compound & space group & case & theory & lattice constant a [Å] & lattice constant b [Å] & lattice constant c [Å] & density [g/cm³] & mean distance to the nearest neighbour [Å] & shortest distance from Ga to its first shell of neighbours [Å] \\
\hline
InGaSTe & Pm & +2.4% biaxial strain in the (001) plane & DFT-PBE & 6.256 & 4.191 & 9.724 & 4.484 & 2.559 & 2.390 \\